pristine α-Al$_2$O$_3$(0001), O atom (bonded to C, and to Al of the surface) of intact adsorbed acetic acid, areal coverage of 0.73 per square nanometer; r2SCAN+rVV10 (remark: at best metastable, as a reacted form is lower); O–C bond length: 1.24 Å; bond length between adsorbate O and surface Al: 1.87 Å; height along the surface normal, measured from the adsorbate-free slab's topmost heavy atom: 2.2 Å
bare Si(100) in the p(2×2) buckled-dimer reconstruction, O atom (bonded to C, and to Si of the surface) of intact adsorbed EtCOOH, areal coverage of 0.85 per square nanometer; r2SCAN+rVV10; O–C bond length: 1.44 Å; bond length between adsorbate O and surface Si: 1.70 Å; height along the surface normal, measured from the adsorbate-free slab's topmost heavy atom: 1.3 Å